First-principles data

formula & symmetry & case & theory & remark & result & experimental value \\
\hline
orthorhombic CoSc$_3$Ge$_2$ & No. 62 & - & r²SCAN & the magnetic order is undecided & total magnetic moment per atom 0.04 μB/atom & - \\
monoclinic CrAgF$_4$ & No. 14 & - & r2SCAN+U & - & B$_0$ 61 GPa & - \\
tetragonal Bi$_2$Ba$_4$O & No. 107 & point defect F$_{\mathrm{O}}$ & a hydrogen-like model (on r2SCAN+rVV10's band mass) & a hydrogen-like estimate & HSE06 donor ionization energy 0.01 eV; distance of the deepest charge transition level from the closer band edge, calculated with HSE06 0.01 eV & - \\
tetragonal AlMg$_2$AgTe$_4$ & No. 121 & point defect H$_{\mathrm{i}}$ & r2SCAN+rVV10, against HSE06's band edges & - & min(E$_T$ − E$_V$, E$_C$ − E$_T$) for the deepest defect level 1.18 eV; E$_C$ − E$_D$ 1.50 eV; acceptor ionisation energy (E$_A$ − E$_V$) 1.18 eV; H⁺ interstitial formation energy at the valence band edge 0.72 eV & - \\
rhombohedral In$_2$CaSe$_4$ & No. 166 & - & r2SCAN+rVV10 & - & calculated density 4.77 g/cm3; energy above the lowest-energy combination of other phases 32 meV atom⁻¹; cohesive energy 3.72 eV per atom & - \\
rhombohedral Zr$_2$PSe$_2$ & No. 166 & - & r²SCAN & - & total magnetic moment per atom 0.00 μB/atom & - \\
orthorhombic Zn$_2$SrK$_2$O$_4$ & No. 52 & - & r²SCAN & - & B$_0$ 68 GPa & - \\
Zr2O & P312 & (11-21) surface & PBEsol & - & γ$_{surf}$ 1.87 J m-2 & - \\
Ti(CO3)2 & P21/c & (001) surface & the study of adsorption in HSE06 (starting from r2SCAN's structures) & - & ΔE$_{ads}$(CO) at the HSE06 level -0.01 eV & - \\
orthorhombic AgYBaSe$_3$(001) surface & No. 63 & - & r2SCAN+rVV10 & - & γ$_{surf}$ 0.74 J m-2 & - \\
cubic AuTi$_3$N(210) surface & No. 221 & - & r²SCAN & - & γ$_{surf}$ 2.44 J m-2 & - \\
Ag3F8 & P21/c & - & r²SCAN & the magnetic order is undecided & total magnetic moment per atom 0.00 μB/atom & - \\
orthorhombic PdNiGe & No. 62 & - & r²SCAN & - & calculated density 9.82 g/cm3; energy above the lowest-energy combination of other phases 26 meV atom⁻¹; cohesive energy 4.62 eV per atom; N(E$_F$) 0.20 per eV per atom & PdNiGe (PbFCl type, P4/nmm): density = 9.74 g/cm³ (X-ray density, X-ray diffraction) \\
monoclinic InMgAgSe$_3$(010) surface & No. 8 & - & r²SCAN & - & r2SCAN energy change on adsorption of H$_2$ without dissociation -0.12 eV & - \\
tetragonal ZnCa$_4$O$_5$ & No. 79 & - & r²SCAN & - & formation energy -2.84 eV per atom & - \\
Cu13Ge2 & P-1 & interstitial Ne & r²SCAN & - & relaxation volume Ω$_{rel}$ of an interstitial neon atom 22.9 Å^3; change in the cell's net magnetic moment due to a single neon interstitial 0.00 Bohr magnetons & - \\
rhombohedral GaCdPS & No. 160 & - & the study of doping limits (r2SCAN, against HSE06's band edges) & - & n-type doping limit below the CBM -0.088 eV; p-type doping limit above the VBM 0.45 eV & - \\
ZnGaAlO4 & Imma & Cr on Ga's site & r2SCAN, against HSE06's band edges & - & E$_C$ − E$_D$ 3.43 eV; min(E$_T$ − E$_V$, E$_C$ − E$_T$) for the deepest defect level 1.67 eV & - \\
rhombohedral Ge$_2$P$_2$S$_6$ & No. 148 & - & G0W0 with spin-orbit coupling & - & computed E$_g$ 2.24 eV & - \\
tetragonal ordered Hf$_{0.2}$Zr$_{0.8}$N(001) surface & No. 87 & - & r²SCAN & - & r2SCAN energy change on adsorption of CH$_4$ without dissociation -0.15 eV & - \\
rhombohedral AlGePo(0001) surface & No. 166 & - & HSE06, as a correction to r2SCAN+rVV10 & - & HSE06-calculated ionization energy (IE) 4.31 eV; HSE06 electron affinity 3.71 eV & - \\
hexagonal dysprosium indate & - & - & r²SCAN & - & B$_0$ 162 GPa & - \\
cubic cobalt phosphosulfide & No. 198 & - & r2SCAN+rVV10 & - & average volume per atom 13.0 Å^3/atom & - \\
Co2AlSi & Fm-3m & (110) surface & r²SCAN & - & γ$_{surf}$ 1.95 J m-2 & - \\